{"compound": "Al_Hf in the TiN(001)/m-HfO2(010)/TiN(001) stack with 3.7 excess O per nm²", "system": "monoclinic HfO2 region, 5.9 Å away from the last atomic plane of the electrode at interface 1, bonded to 7×O, 9.4×10¹³ cm⁻²", "method": "LAK", "remark": "one site in one model", "charge state q(E_F = E_F,electrode) [e]": -1, "Bader electron transfer from the defect to the electrode": -0.45, "q_B(Al), the net Bader charge [e]": 2.60}